Simulation summary

According to r2SCAN+rVV10, Ce-doped orthorhombic Pbcn HfO2 with 6.25% of cation sites doped (Hf30Ce2O64 SQS supercell, one configuration, matched to the polar phase's (001) plane at -1% biaxial strain, own lowest-energy orientation) (remark: not checked against measurements) has a total energy difference with respect to the Pca2_1 ferroelectric film of 58.0 meV per formula unit. According to r2SCAN+rVV10, monoclinic (P21/c) HfO2 (clamped to the polar phase's (101) plane at -2% biaxial strain, in its own lowest orientation) (remark: not checked against measurements; the monoclinic phase is strongly distorted) has a total energy difference with respect to the Pca2_1 ferroelectric film of 28.4 meV per formula unit. At the PBEsol level, HfO2 in the tetragonal P42/nmc structure with Ba replacing 3.12% of the cations, charge-balanced by vacancies on 1.56% of the O sites (Hf31BaO63 SQS supercell, one configuration, matched to the polar phase's (001) plane at -1% biaxial strain, own lowest-energy orientation) (remark: the same calculation in r2SCAN+rVV10 missed its lab check; the tetragonal cell is distorted, and is tetragonal only on average) shows a total energy difference with respect to the Pca2_1 ferroelectric film of 61.4 meV per formula unit. According to LDA, Sc-substituted m-phase HfO2 (P21/c) with a Sc cation fraction of 6.25% and a compensating O-vacancy fraction of 1.56% (Hf30Sc2O63 SQS supercell, one configuration, matched to the polar phase's (001) plane at -3% biaxial strain, own lowest-energy orientation) (remark: not checked against measurements) has a total energy difference with respect to the Pca2_1 ferroelectric film of -37.6 meV per formula unit. According to PBEsol, Mg-doped polar orthorhombic HfO2 (Pca2₁) with Mg on 3.12% of cation sites and charge-compensating vacancies on 1.56% of O sites (Hf31MgO63 SQS supercell, one configuration, matched to the polar phase's (111) plane at +2% biaxial strain, own lowest-energy orientation) (remark: not checked against measurements) has a total energy difference with respect to the Pca2_1 ferroelectric film of 0.0 meV per formula unit. At the PBEsol level, P21/c Hf0.5Zr0.5O2 with 6.25% of the cations replaced by Ce (Hf15Zr15Ce2O64 SQS supercell, one configuration, matched to the polar phase's (111) plane at -1% biaxial strain, own lowest-energy orientation) (remark: not checked against measurements; the monoclinic phase is strongly distorted) shows a total energy difference with respect to the Pca2_1 ferroelectric film of 23.1 meV per formula unit. At the r²SCAN level, Ca-substituted m-phase HfO2 (P21/c) with a Ca cation fraction of 3.12% and a compensating O-vacancy fraction of 1.56% (Hf31CaO63 SQS supercell, one configuration, matched to the polar phase's (111) plane at 0% biaxial strain, own lowest-energy orientation) (remark: not checked against measurements; the monoclinic phase is strongly distorted) shows a total energy difference with respect to the Pca2_1 ferroelectric film of 27.3 meV per formula unit. At the r²SCAN level, ZrO2 with the antipolar Pbca structure (lattice-matched to the polar phase's (001) plane under +3% biaxial strain, in its own preferred orientation by energy) (remark: not checked against measurements) shows a total energy difference with respect to the Pca2_1 ferroelectric film of -12.2 meV per formula unit. According to r2SCAN+rVV10, tetragonal (P42/nmc) Hf0.5Zr0.5O2 with Gd on 6.25% of the cation sites and compensating vacancies on 1.56% of the O sites (clamped to the polar phase's (111) plane at +1% biaxial strain, in its own lowest orientation, one quasi-random Hf15Zr15Gd2O63 cell) (remark: this method missed its lab check; the tetragonal cell is distorted, and is tetragonal only on average) has a total energy difference with respect to the Pca2_1 ferroelectric film of 21.7 meV per formula unit. At the PBEsol level, Mg-substituted Pbca Hf0.5Zr0.5O2 (antipolar orthorhombic), Mg/(all cations) = 3.12%, compensating O vacancy site fraction = 1.56% (Zr16Hf15MgO63 SQS supercell, one configuration, matched to the polar phase's (111) plane at -2% biaxial strain, own lowest-energy orientation) (remark: not checked against measurements) shows a total energy difference with respect to the Pca2_1 ferroelectric film of -17.1 meV per formula unit. According to HSE06 on r2SCAN+rVV10 geometries, tetragonal (P42/nmc) HfO2 with Al on 6.25% of the cation sites and compensating vacancies on 1.56% of the O sites (clamped to the polar phase's (001) plane at +1% biaxial strain, in its own lowest orientation, one quasi-random Hf30Al2O63 cell) (remark: the same calculation in r2SCAN+rVV10 missed its lab check; the tetragonal cell is distorted, and is tetragonal only on average) has a total energy difference with respect to the Pca2_1 ferroelectric film of 20.5 meV per formula unit. According to r²SCAN, monoclinic (P21/c) Hf0.5Zr0.5O2 with La on 6.25% of the cation sites and compensating vacancies on 1.56% of the O sites (clamped to the polar phase's (001) plane at -1% biaxial strain, in its own lowest orientation, one quasi-random Hf15Zr15La2O63 cell) (remark: not checked against measurements) has a total energy difference with respect to the Pca2_1 ferroelectric film of -17.9 meV per formula unit.